Simulation summary

Se2S7 (C2, no. 5)
functional: r2SCAN+rVV10
density: 2.36 g/cm³
energy above competing phases: 37 meV/atom